Simulation summary

α-cristobalite SiO2(101) slab with single (Q3) silanols at a coverage of 4.9 nm⁻², C atom (in C7H15N2, which has no bond to the surface; bonded to 3 H and C; one of 2 alike) of reacted N,N'-dimethyl-2,4-pentanediimine (enamine) (turned into C7H15N2 (with H from the slab, with no bond to the surface)), surface coverage 0.61 nm⁻²
functional: HSE06 ΔSCF on r2SCAN+rVV10 geometries
remark: its lab check passed, but had no case like this; other products may be lower
binding energy E_b of the carbon 1s level with respect to the vacuum level of the surface without adsorbates (calibrated to one measured line): 291.22 eV